Calculated properties

monoclinic hafnium oxide (P21/c), complex of a Si dopant on a Hf site and a vacancy on the O sublattice, O site in a shell of 3 Hf, mean radius 2.08 Å, charge states +1 and 0 with net moments of 1 μB and 0 μB respectively, the +1 state being metastable; r2SCAN (remark: one charge is never the lowest (negative U); the host also self-traps holes; such barriers missed their lab check, and real ones can be far lower); ΔEb for hole capture, q = 0 (classical, from potential energy curves along the configuration coordinate) 0.37 eV; activation barrier for capture of a hole at charge 0, Marcus model 0.31 eV